Simulation summary

| formula | space group | system | theory | result |
|---|---|---|---|---|
| SrMnRhP2 | I-4m2 | - | PET-OMat-S (machine-learned potential) | polycrystalline shear modulus in the Voigt-Reuss-Hill approximation 40.32 GPa; Young's modulus E in the Hill approximation 102.5 GPa; C11 159.5 GPa; C12 67.18 GPa; C13 49.95 GPa; C33 75.78 GPa |
| hafnium indium carbide MAX phase | - | pressure: 16 GPa | PET-MAD-S 1.6 (machine-learned potential) | V/N 15.8 Å^3/atom |